| Compound | Symmetry | Theory | Result |
|---|---|---|---|
| rhombohedral Li₂Cd₂PSb | R3m | PBEsol | lattice constant a 4.486 Å; lattice constant c 21.98 Å; density 5.092 g/cm³; mean distance to the nearest neighbour 2.665 Å |
| tetragonal Dy-Ru-Pb compound DyRu₂Pb₂ | I4/mmm | PET-OMat-S (machine-learned potential) | lowest optical phonon at the zone centre (negative if imaginary) -43.50 cm⁻¹ |